Computed values

We ran r2SCAN+rVV10 on CaBr2·6H2O [P321] and found that its electric field gradient Vzz at Ca is 0.132 ×10²¹ V/m², its calcium electric field gradient (EFG) asymmetry parameter is 0.00, its magnitude of e²qQ/h at the Ca site is 0.130 MHz, its highest Ca NQR frequency is 0.028 MHz, its electric field gradient Vzz at Br is -6.99 ×10²¹ V/m² and its bromine electric field gradient (EFG) asymmetry parameter is 0.00.
When PaTi6Sn4 [R-3m] is calculated with r2SCAN, the electric field gradient Vzz at Ti is -2.81 ×10²¹ V/m², the titanium electric field gradient (EFG) asymmetry parameter is 0.21, the magnitude of e²qQ/h at the Ti site is 16.8 MHz and the highest Ti NQR frequency is 3.58 MHz.